DFT results

SrMg2InGe in I4mm
functional: HSE06 hybrid DFT
remark: doubtful: it includes the strain energy of another functional's geometry
formation energy: -0.42 eV atom⁻¹

Na2UO4 in I4/mmm
functional: HSE06 hybrid DFT
formation energy: -2.70 eV atom⁻¹
experiment: Na2UO4 (β): formation enthalpy -450.2 kcal/mol (298 K)

BaInBi in P3m1
functional: r2SCAN meta-GGA
formation energy: -0.77 eV atom⁻¹

Hf2PS2 in R-3m
functional: r²SCAN+D3(BJ)
formation energy: -1.69 eV atom⁻¹

Ge4As3PSe4 in P1
functional: HSE06+D3(BJ)
formation energy: -0.13 eV atom⁻¹

Li3TaTe4 in P-43m
functional: DFT (PBEsol)
formation energy: -0.58 eV atom⁻¹

YSc3Zn4 in P4/mmm
functional: HSE06 hybrid DFT
remark: doubtful: it includes the strain energy of another functional's geometry
formation energy: -0.39 eV atom⁻¹

Sr3Sc4O9 in R-3
functional: r2SCAN meta-GGA
formation energy: -3.54 eV atom⁻¹

Ba4LaNd3N4 in I4mm
functional: MACE-MPA-0 (machine-learned potential)
formation energy: -0.70 eV atom⁻¹

TaSi3Ge4 in R3m
functional: DFT-LDA
remark: doubtful: it includes the strain energy of another functional's geometry
formation energy: 0.35 eV atom⁻¹

TlS3Cl in R3m
functional: r2SCAN meta-GGA
formation energy: -0.08 eV atom⁻¹

ordered In0.75Ga0.25Sb in Pmm2
functional: WC
formation energy: -0.08 eV atom⁻¹

WMoAl2 in Cmmm
functional: RPA@r²SCAN
formation energy: 0.02 eV atom⁻¹

Sc2Ni5RhB4 in Cmmm
functional: DFT (PBEsol)
formation energy: -0.57 eV atom⁻¹

Ba2SrSeO6 in Fm-3m
functional: r²SCAN+D3(BJ)-ATM
formation energy: -2.37 eV atom⁻¹

Zr3Ga5 in Pmmm
functional: PET-MAD-S 1.6 (machine-learned potential)
formation energy: -0.60 eV atom⁻¹

ordered Rb0.5K0.5CdAs in P-3m1
functional: BEEF-vdW
formation energy: -0.42 eV atom⁻¹

PbSn3Se4 in Cmmm
functional: HSE06 hybrid DFT
formation energy: -0.45 eV atom⁻¹

ZrCuAg2 in I-4m2
functional: HSE06 hybrid DFT
remark: doubtful: it includes the strain energy of another functional's geometry
formation energy: 0.03 eV atom⁻¹

ordered AlP0.4As0.6 in I-4m2
functional: r2SCAN meta-GGA
formation energy: -0.67 eV atom⁻¹

D022 TaPt3
functional: BEEF-vdW
formation energy: -0.67 eV atom⁻¹

La2Ga3C in Imm2
functional: HSE06 hybrid DFT
formation energy: -0.33 eV atom⁻¹

CsBeBr2Cl in Cmc21
functional: r2SCAN meta-GGA
formation energy: -1.78 eV atom⁻¹

ScCuRhSi2 in I-4m2
functional: SevenNet-l3i5 (machine-learned potential)
formation energy: -0.75 eV atom⁻¹